{"formula": "Sc4HgSi4(001)", "sg": "Pmmn", "case": "a different cut", "xc": "r2SCAN meta-GGA", "work function [eV]": 3.69}
{"formula": "LaMgSn(112)", "sg": "Pnma", "xc": "r2SCAN meta-GGA", "work function [eV]": 3.42}
{"formula": "Ac2AsTe(10-14)", "sg": "R-3m", "xc": "r2SCAN meta-GGA", "work function [eV]": 2.50}
{"formula": "Zr2Ir(110)", "sg": "I4/mmm", "xc": "GGA-PBE", "work function [eV]": 3.78}
{"formula": "Y3In5(110)", "sg": "Cmcm", "xc": "GGA-PBE", "work function [eV]": 3.89}
{"formula": "Mg2Pt(100)", "sg": "Pnma", "xc": "r2SCAN meta-GGA", "work function [eV]": 3.44}
{"formula": "ThNi2(001)", "sg": "P4/nmm", "case": "spin polarization neglected", "xc": "GGA-PBE", "work function [eV]": 3.02}
{"formula": "Th2Ge(211)", "sg": "I4/mcm", "xc": "r2SCAN meta-GGA", "work function [eV]": 3.44}